W3Zn (No. 223) was studied in GGA-PBEsol, where its formation energy equals 0.2 eV/atom.
Ba4H4IBr3 (No. 107) was studied in PET-MAD-S 1.6 (machine-learned potential), where its formation energy equals -1.7 eV/atom.
Within r²SCAN+D3(BJ), ordered P2Se0.25S0.75 (No. 1) is found to have a formation energy of 0.0 eV/atom.
Within PET-OMAD-S (machine-learned potential), ordered W0.375Mo0.625 (No. 229) is found to have a formation energy of 0.0 eV/atom.
Within r²SCAN-L, ZrTa2GaC2 (No. 186) (remark: doubtful: it includes the strain energy of another functional's geometry) is found to have a formation energy of -0.7 eV/atom.
ZrW3O8 (P1) was studied in rSCAN (remark: doubtful: it includes the strain energy of another functional's geometry), where its formation energy equals -2.3 eV/atom.
TaNi2Al (P4/mmm) was studied in PET-OMat-S (machine-learned potential), where its formation energy equals -0.4 eV/atom.
Na2MgSiSe4 (No. 121) was studied in N12, where its formation energy equals -0.8 eV/atom.
Within GGA-PBEsol, WMo2Si6 (C222) is found to have a formation energy of -0.5 eV/atom.
Within GGA-PBEsol, CuGa3Sb2Te2 (No. 115) is found to have a formation energy of -0.2 eV/atom.
GaBNP (No. 26) was studied in MACE-MPA-0 (machine-learned potential), where its formation energy equals -0.2 eV/atom.
Rb2LiTlI4 (No. 10) was studied in DFT-LDA, where its formation energy equals -1.4 eV/atom.
Within OFR2, Ag4BC (No. 123) is found to have a formation energy of 1.0 eV/atom.
Within optPBE-vdW, LaCuN (No. 129) is found to have a formation energy of -0.9 eV/atom.
CsKIn2Pb2 (P4mm) was studied in SOGGA, where its formation energy equals -0.2 eV/atom.
Sc4SbGaN2 (No. 187) was studied in GGA-PBEsol, where its formation energy equals -1.4 eV/atom.
Within HSE06 hybrid DFT, Na2SrSiO4 (No. 121) is found to have a formation energy of -2.5 eV/atom.
Within optB88-vdW, YFe2Ga2C (P4/mmm) is found to have a formation energy of -0.4 eV/atom.
Within r2SCAN meta-GGA, NaGeNO (Pmmn) is found to have a formation energy of -0.9 eV/atom.
SrHOI (P63mc) was studied in r2SCAN meta-GGA, where its formation energy equals -2.1 eV/atom.
Within vdW-DF2, InB4N3As2 (No. 160) is found to have a formation energy of 0.2 eV/atom.
Ba2CaTe3 (No. 164) was studied in HSE06 hybrid DFT (remark: doubtful: it includes the strain energy of another functional's geometry), where its formation energy equals -2.0 eV/atom.
Within SCAN, TiRuIr6 (No. 123) is found to have a formation energy of -0.4 eV/atom.
RbSnInBr4Cl2 (No. 5) was studied in HSE06 hybrid DFT, where its formation energy equals -1.2 eV/atom.
Within vdW-DF-C09, ordered PbSe1.5S0.5 (No. 42) is found to have a formation energy of -0.4 eV/atom.
Li2PdGa (No. 216) was studied in DFT-LDA, where its formation energy equals -0.6 eV/atom.
TiTe2 (P63/mmc) was studied in DFT-LDA (remark: doubtful: it includes the strain energy of another functional's geometry), where its formation energy equals -0.6 eV/atom. Measurements on TiTe2 (P-3m1) find a formation enthalpy of -50.9 kcal/mol.
Nb5Sn (No. 65) was studied in GGA-PBEsol, where its formation energy equals -0.1 eV/atom.
Within SevenNet-0+D3(BJ) (machine-learned potential), Sr4SbTe2Cl (No. 139) is found to have a formation energy of -1.7 eV/atom.
Within GGA-PBEsol, Zr2AgAuZn2 (No. 187) is found to have a formation energy of -0.4 eV/atom.
Within r2SCAN meta-GGA, Ti2TaNb3 (Cmmm) is found to have a formation energy of 0.1 eV/atom.
Within SevenNet-l3i5 (machine-learned potential), ScMnPt2 (No. 139) is found to have a formation energy of -0.9 eV/atom.